{"compound": "PdCu", "space_group": "No. 166", "system": "V_Pd^×, 32-atom simulation cell, Pd-rich chemical potentials", "method": "PBEsol", "defect formation enthalpy ΔH_f [eV]": 1.75}
{"compound": "Hf2Zr4Si3", "space_group": "Amm2", "method": "PET-MAD-S 1.6 (machine-learned potential)", "G_H [GPa]": 65.14, "Young's modulus E in the Hill approximation [GPa]": 165.1, "highest Gamma-point phonon wavenumber of the calculated cell [cm^-1]": 406.9, "mixing enthalpy with respect to P-62m Hf2Si and P-62m Zr2Si [meV per atom]": -30.83, "isotropic Poisson ratio (VRH)": 0.267, "longitudinal sound velocity v_l (polycrystalline) [km/s]": 5.188}
{"compound": "SrCaAl2O5", "space_group": "No. 8", "method": "r2SCAN", "remark": "doubtful", "directionally averaged hole effective mass (harmonic mean) [m_0]": 1.368}
{"compound": "Cs2AgNbS4", "space_group": "Fddd", "system": "(010) surface, 17.6 Å film", "method": "r2SCAN", "ionization potential (IP) [eV]": 4.84}
{"compound": "NbV2Mo (110) surface", "space_group": "No. 123", "system": "4.3 Å thick film", "method": "optB88-vdW", "remark": "doubtful: it includes the strain energy of another functional's geometry", "specific surface energy [J/m^2]": 2.60}
{"compound": "InGaAlAs3", "space_group": "No. 156", "method": "HSE06", "calculated largest E_g near the Fermi energy [eV]": 0.985, "calculated gap between the highest occupied and lowest unoccupied levels [eV]": 0.985}
{"compound": "Ti5CrRh4", "space_group": "No. 123", "method": "r2SCAN", "atomic volume [Å³ per atom]": 14.5}
{"compound": "Ag2HgGeS2Te2", "space_group": "Fmm2", "system": "Sb substituting for Te, 1 in 8", "method": "PBEsol", "substitution energy [eV]": 0.51}
{"compound": "arsenopyrite-type RhP2", "space_group": "P21/c", "method": "r2SCAN", "ΔE_f [eV per atom]": -0.74}
{"compound": "Ru2B3", "space_group": "No. 194", "system": "Br_B (6-fold site), 1 out of 24", "method": "r2SCAN", "density of states within about 0.4 eV of the Fermi energy [states/eV per atom]": 0.344}
{"compound": "ordered SrMg0.5Zn0.5", "space_group": "No. 123", "system": "Li_Zn, 25% Li-doped", "method": "LDA", "density of states within about 0.4 eV of the Fermi energy [states/eV per atom]": 0.846}
{"compound": "SrRu2GeAs", "space_group": "No. 107", "method": "LDA", "density of states within about 0.2 eV of the Fermi energy [states/eV per atom]": 0.499}
{"compound": "AuGeP2 (110) surface", "space_group": "No. 122", "system": "5.9 Å thick film", "method": "TASK", "calculated band gap [eV]": 0.00}
{"compound": "Ta3W4N7", "space_group": "No. 187", "method": "r²SCAN+SOC", "density of states within about 0.4 eV of the Fermi energy [states/eV per atom]": 0.402}
{"compound": "Sc8Ni6InSn", "space_group": "No. 10", "method": "LDA", "density of states within about 0.4 eV of the Fermi energy [states/eV per atom]": 0.727}
{"compound": "Rh12CoNi3", "space_group": "P4/mmm", "system": "Ir substituting for Rh (site 1 of 5), 8.33% Ir", "method": "optB86b-vdW+SOC", "density of states within about 0.4 eV of the Fermi energy [states/eV per atom]": 1.488, "largest on-site spin moment [μB]": 1.571, "largest magnitude of the atomic orbital moment μ_L [μB]": 0.071}